We ran HSE06 on KAcS2 in #166 and found that its calculated least direct gap is 3.92 eV and its calculated band gap with spin-orbit coupling is 3.69 eV. When Ba2CePtO6 in #225 is calculated with HSE06, the calculated least direct gap is 3.23 eV.